DFT results

Formula & Case & Theory & Remark & Result \\
\hline
reaction OH* → H* + O* on Si-terminated tetragonal MoSi2(112) precovered with 12.1 O per nm² & 1.24 nm² cell & r2SCAN+rVV10//rev-vdW-DF2 & the same calculation in rev-vdW-DF2 missed its lab check on clean surfaces' barriers; the surface itself rearranges; the layer rearranges into a higher form than its reference, and a lower one may exist; the layer has a lower arrangement that the search missed; the barrier may be too high, as the path starts above the reactants' lowest state; may include a further rebuilding of the surface & energy barrier for the surface reaction from the adsorbed initial state 1.97 eV; E_a,rev (from separately adsorbed products) 1.55 eV \\
cyclo[CCHCHCHCH]* -> cyclo[CCCHCHCH]* + H* on Al-terminated Al3Ta(110) & - & optB88-vdW//rev-vdW-DF2 & the same calculation in rev-vdW-DF2 missed its lab check & energy barrier for the surface reaction from the adsorbed initial state 1.27 eV \\
dissociation of adsorbed SiHF2 into adsorbed SiHF and an adsorbed F atom on Si-terminated MnP-type RhSi(011) (axes b < a < c) & - & RPBE//rev-vdW-DF2 & - & energy barrier for the surface reaction from the adsorbed initial state 0.31 eV \\
reaction Ni(cyclo[C(CHCH3)CHCHCHCH])(EtCp)* → Ni(EtCp)* + cyclo[C(CHCH3)CHCHCHCH]* on Ni/Si-terminated NiSi(111) & - & r2SCAN+rVV10//rev-vdW-DF2 & the same calculation in rev-vdW-DF2 missed its lab check; the barrier may be far too high, as the path may not begin at the reactant's lowest pose & energy barrier for the surface reaction from the adsorbed initial state 0.67 eV \\
N2H4* → NH2NH* + H* on Mo(110) precovered with 8.9 Cl/nm² & 1.12 nm² cell & r2SCAN+rVV10//rev-vdW-DF2 & the same calculation in rev-vdW-DF2 missed its lab check on clean surfaces' barriers; the layer rearranges into a higher form than its reference, and a lower one may exist; the barrier may be too high, as the path starts above the reactants' lowest state & energy barrier for the surface reaction from the adsorbed initial state 0.93 eV; E_a,rev (from separately adsorbed products) 1.63 eV \\
Al(CH3CH(CH2)CH3)2I* → Al(CH3CH(CH2)CH3)I* + CH3CH(CH2)CH3* on the Al/Sc-terminated Al3Sc(111) surface & - & RPBE//rev-vdW-DF2 & an adsorbate has partly split & energy barrier for the surface reaction from the adsorbed initial state 0.79 eV \\
reaction Ti(N(CH3)2)2Cl2* → Ti(N(CH3)2)Cl2* + N(CH3)2* on Si-terminated C54-TiSi2(111) & - & optB88-vdW//rev-vdW-DF2 & the same calculation in rev-vdW-DF2 missed its lab check & energy barrier for the surface reaction from the adsorbed initial state 0.33 eV; apparent activation energy relative to the gas-phase reactant -1.49 eV \\
the reaction RuOF* → RuO* + F* on Ru(0001) precovered with 7.9 O per nm² & 1.02 nm² cell & RPBE//rev-vdW-DF2 & the barrier may be too high, as the path starts above the reactants' lowest state & energy barrier for the surface reaction from the adsorbed initial state 1.17 eV; E_a,rev (from separately adsorbed products) 0.32 eV; difference in gas-referenced transition-state energy between the covered and clean surfaces (covered − clean) 1.44 eV \\
dissociation of Al(CH3CH(CH2)CH3)2(Cp)* into Al(CH3CH(CH2)CH3)(Cp)* and CH3CH(CH2)CH3* on Al/Ni-terminated NiAl(110) & - & RPBE//rev-vdW-DF2 & the saddle has no imaginary mode on a rigid slab; the reactant is unbound in this method, so this means little & energy barrier for the surface reaction from the adsorbed initial state 0.17 eV \\
the reaction Al(CH3)Cl* → AlCl* + CH3* on Al/Co-terminated CoAl(110) & - & optB88-vdW//rev-vdW-DF2 & the same calculation in rev-vdW-DF2 missed its lab check & energy barrier for the surface reaction from the adsorbed initial state 0.36 eV \\
H-transfer step from adsorbed H2O to the Rh(211) surface, H2O* → OH* + H* & - & r2SCAN+rVV10//rev-vdW-DF2 & the same calculation in rev-vdW-DF2 missed its lab check; the slab's lower magnetic state isn't used & energy barrier for the surface reaction from the adsorbed initial state 0.65 eV; apparent activation energy relative to the gas-phase reactant -0.15 eV \\
H-transfer step from adsorbed CH3CH2CH3 to the Co(0001) surface, CH3CH2CH3* → CH3CH2CH2* + H* & - & optB88-vdW//rev-vdW-DF2 & the same calculation in rev-vdW-DF2 missed its lab check & energy barrier for the surface reaction from the adsorbed initial state 0.95 eV; apparent activation energy relative to the gas-phase reactant 0.53 eV \\
MoO2(NH2)Br2(ad) → MoO2(HBr)(NH)Br(ad) step on the Mo/N termination of β-Mo2N(001) & - & optB88-vdW//rev-vdW-DF2 & the same calculation in rev-vdW-DF2 missed its lab check; the top lies below the separated reactants or products & energy barrier for the surface reaction from the adsorbed initial state 1.56 eV \\
the reaction Ti(CH3)(Cp)* → Ti(Cp)* + CH3* on N/Ti-terminated TiN(100) & - & rev-vdW-DF2 & this method missed its lab check; the saddle has no imaginary mode on a rigid slab & energy barrier for the surface reaction from the adsorbed initial state 1.25 eV \\
elementary step SiH2Br2* + * → SiHBr2* + H* on Mo3Si(110) with Si termination & - & RPBE//rev-vdW-DF2 & it probably has a faster way to split; the top lies below the separated reactants or products & energy barrier for the surface reaction from the adsorbed initial state 0.12 eV; apparent activation energy relative to the gas-phase reactant -0.70 eV \\
elementary step SiH2CH3* → SiHCH3* + H* at the Co/Si-terminated (110) surface of CoSi2 & - & RPBE//rev-vdW-DF2 & - & energy barrier for the surface reaction from the adsorbed initial state 0.18 eV \\
SiI2N(C(CH3)(NCH3))(CH3)_ad → Me-amd_ad + SiI2_ad at the (100) surface of Ni2Si (δ phase, Ni-terminated, b < a < c) & Me-amd: N,N'-dimethylacetamidinate & rev-vdW-DF2 & this method missed its lab check; the barrier may be too low, as DFT didn't follow the whole path & energy barrier for the surface reaction from the adsorbed initial state 0.21 eV \\
F-transfer step from adsorbed CF3 to the Ir(111) surface, CF3* → CF2* + F* & - & RPBE//rev-vdW-DF2 & - & energy barrier for the surface reaction from the adsorbed initial state 0.42 eV \\
the reaction (CH3)3CNH* → (CH3)3CN* + H* on W(110) & - & optB88-vdW//rev-vdW-DF2 & the same calculation in rev-vdW-DF2 missed its lab check & energy barrier for the surface reaction from the adsorbed initial state 0.34 eV \\
elementary step SiH3OC(CH3)(CHC(CH3)(O))* → SiH2OC(CH3)(CHC(CH3)(O))* + H* over the Co/Si-terminated CoSi(100) slab & - & optB88-vdW//rev-vdW-DF2 & the same calculation in rev-vdW-DF2 missed its lab check; a lower, chelated state may have been missed; it probably has a faster way to split & energy barrier for the surface reaction from the adsorbed initial state 0.22 eV \\
scission of surface-bound Al(CH2CHCH2)(CH3) into surface-bound Al(CH2CHCH2) and CH3 on the Al/Rh termination of RhAl(110) & - & RPBE//rev-vdW-DF2 & - & energy barrier for the surface reaction from the adsorbed initial state 0.79 eV \\
reaction Cu(acac)2* → Cu(acac)* + acac* on Al-terminated θ-CuAl2(001) precovered with 10.9 O per nm² & 1.83 nm² cell, acac: acetylacetonate & rev-vdW-DF2 & this method missed its lab check on clean surfaces' barriers; the surface itself rearranges; the layer rearranges into a lower form than its reference; an adsorbed state may be short-lived; it may split as it lands; the layer has a lower arrangement that the search missed; counts from the reactant's rearranged layer; the top may be too high, as its layer is in a higher form than the reactant's; only an estimate, as no saddle converged; further bonds break past the saddle & energy barrier for the surface reaction from the adsorbed initial state 0.06 eV \\
scission of surface-bound Al(C2H5)3F into surface-bound Al(C2H5)2F and C2H5 on the Al/Ir termination of IrAl(110) & - & RPBE//rev-vdW-DF2 & a bond is so stretched that an adsorbate may be little more than its pieces & energy barrier for the surface reaction from the adsorbed initial state 0.11 eV \\
reaction Pt(cyclo[C(CH2)CHCHCHCH])* → Pt* + cyclo[C(CH2)CHCHCHCH]* on Si-terminated PtSi(011) (axes b < a < c) & - & optB88-vdW//rev-vdW-DF2 & the same calculation in rev-vdW-DF2 missed its lab check; the saddle has no imaginary mode on a rigid slab & energy barrier for the surface reaction from the adsorbed initial state 0.50 eV \\
CH3NH2* dissociation to CH2NH2* + H* over the Ru/Si-terminated CsCl-type RuSi(110) slab & - & RPBE//rev-vdW-DF2 & - & energy barrier for the surface reaction from the adsorbed initial state 1.42 eV; apparent activation energy relative to the gas-phase reactant 0.92 eV \\
elementary step CH3N(CH2)CH2* + * → CH3N(CH)CH2* + H* on RuAl(100) with Al termination & - & RPBE//rev-vdW-DF2 & - & energy barrier for the surface reaction from the adsorbed initial state 1.04 eV \\
formation of Ta(NH)* and (CH3)3CNH* from Ta((CH3)3CNH)(NH)* on the N-terminated (10-11) facet of ε-phase TaN & - & RPBE//rev-vdW-DF2 & - & energy barrier for the surface reaction from the adsorbed initial state 0.87 eV \\
the reaction CH2NH2* → CHNH2* + H* on Si-terminated NiSi2(111) & - & rev-vdW-DF2 & this method missed its lab check & energy barrier for the surface reaction from the adsorbed initial state 1.28 eV \\
decomposition of adsorbed Ti(CH3C(CH2)CH3)Cl3 into adsorbed TiCl3 and adsorbed CH3C(CH2)CH3 on the Al-terminated (110) surface of Al3Ti & - & optB88-vdW//rev-vdW-DF2 & the same calculation in rev-vdW-DF2 missed its lab check; the barrier may be far too high, as the path may not begin at the reactant's lowest pose & energy barrier for the surface reaction from the adsorbed initial state 0.56 eV \\
surface reaction CNH* → CN* + H* on the Al-terminated γ-TiAl(110) surface & - & rev-vdW-DF2 & this method missed its lab check & energy barrier for the surface reaction from the adsorbed initial state 0.96 eV \\